Calculated properties

## Au3 Ba4 Ga1 (Pmm2)
r2SCAN meta-GGA results
ε′(633 nm): -4.5
imaginary permittivity ε″ at 633 nm: 9.0

## As1 Ca1 Pt1 (I4_1md)
r2SCAN meta-GGA results
ε′(633 nm): -3.2
imaginary permittivity ε″ at 633 nm: 11

## Al3 Au1 Ir1 Ni1 Zr3 (P-6)
r2SCAN meta-GGA results
ε′(633 nm): 0.62
imaginary permittivity ε″ at 633 nm: 25

## Cu1 Ga1 Ir1 Ni1 (F-43m)
r2SCAN meta-GGA results
ε′(633 nm): -4.1
imaginary permittivity ε″ at 633 nm: 19

## Ba3 La1 Se4 (Cmmm)
r²SCAN+rVV10 results
ε′(633 nm): 3.1
imaginary permittivity ε″ at 633 nm: 0.42

## C2 Mn4 Si1 Zn1 (P-6m2)
r2SCAN meta-GGA results
ε′(633 nm): 7.1
imaginary permittivity ε″ at 633 nm: 26

## SrPt2AlSn (P21/m)
r2SCAN meta-GGA results
ε′(633 nm): -6.7
imaginary permittivity ε″ at 633 nm: 11

## Hf3 Mg1 Rh4 (R-3m)
r2SCAN meta-GGA results
ε′(633 nm): 1.4
imaginary permittivity ε″ at 633 nm: 10

## C2 Mn4 P1 Zn1 (P-6m2)
r2SCAN meta-GGA results
ε′(633 nm): 5.7
imaginary permittivity ε″ at 633 nm: 27

## Cu2Al (Cmcm)
r2SCAN meta-GGA results
ε′(633 nm): -1.5
imaginary permittivity ε″ at 633 nm: 10

## Cu3 O12 Pd4 (Im-3)
r2SCAN meta-GGA results
ε′(633 nm): 6.6
imaginary permittivity ε″ at 633 nm: 13

## La1 O1 Rh1 Sb1 (P4/nmm)
r2SCAN meta-GGA results
ε′(633 nm): 9.8
imaginary permittivity ε″ at 633 nm: 12

## Bi2 Pt3 Se2 (I2_13)
r2SCAN meta-GGA results
ε′(633 nm): 3.3
imaginary permittivity ε″ at 633 nm: 18

## Ba2Cu3AgSb4 (P-4m2)
r²SCAN+rVV10 results
ε′(633 nm): 9.1
imaginary permittivity ε″ at 633 nm: 7.5

## Pd8 Ti2 Y1 (C2/m)
r2SCAN meta-GGA results
ε′(633 nm): 5.9
imaginary permittivity ε″ at 633 nm: 24

## NbTe2 (niobium ditelluride) (P6_3/mmc)
r²SCAN+rVV10 results
ε′(633 nm): 14
imaginary permittivity ε″ at 633 nm: 7.4

## Ca1 Cu1 P2 (Cmcm)
r2SCAN meta-GGA results
ε′(633 nm): -0.82
imaginary permittivity ε″ at 633 nm: 6.6

## La1 Zn1 (Cmcm)
r2SCAN meta-GGA results
ε′(633 nm): -12
imaginary permittivity ε″ at 633 nm: 20

## Au1 Bi4 Pd5 (I4)
r2SCAN meta-GGA results
ε′(633 nm): -16
imaginary permittivity ε″ at 633 nm: 27

## LaScRuO6 (P312)
r2SCAN meta-GGA results
ε′(633 nm): 7.7
imaginary permittivity ε″ at 633 nm: 2.2

## Au1 Ga2 Li2 Mg2 Pd1 (P-4m2)
r2SCAN meta-GGA results
ε′(633 nm): -9.4
imaginary permittivity ε″ at 633 nm: 2.5

## Au1 Ca6 Pt5 (Immm)
r2SCAN meta-GGA results
ε′(633 nm): -17
imaginary permittivity ε″ at 633 nm: 15

## Rh4CuGe2 (R-3m)
r2SCAN meta-GGA results
ε′(633 nm): -0.96
imaginary permittivity ε″ at 633 nm: 17

## Ag4 Au4 Ca1 (I4/mmm)
r2SCAN meta-GGA results
ε′(633 nm): -14
imaginary permittivity ε″ at 633 nm: 10